- Hf5Mg6N12Sc (#10), slab: large: r²SCAN r²SCAN ΔE_ads(F) -0.30 eV
- Ti2CuHg (P4mm), (001) surface, slab: large: r²SCAN r²SCAN ΔE_ads(F) 0.05 eV
- (112)-oriented Ag2Al5Ti surface (#123): r²SCAN r²SCAN ΔE_ads(F) -1.51 eV
- (100)-oriented tetragonal N3Nb4 surface: r²SCAN r²SCAN ΔE_ads(F) -1.76 eV